Simulation summary

Within DFT-LDA, BaAl4 in I4/mmm is found to have a N(E) within ~0.2 eV of E$_F$ of 0.288 states/eV per atom.

cubic SnNiCuAu in F$\bar{4}$3m, No. 216 was studied in LDA (VWN), where its N(E) within ~0.2 eV of E$_F$ equals 0.466 states/eV per atom and its mean magnitude of the group velocity on the Fermi surface equals 7.050 10⁵ m/s.